1. GeH4(ads) on clean Cu(100), coverage 0.99 per nm², reacted: split into GeH3 (on Cu) and H (on Cu), 1 Ge-H bond opened: rev-vdW-DF2 shortest bond from adsorbate Ge to surface Cu 2.50 Å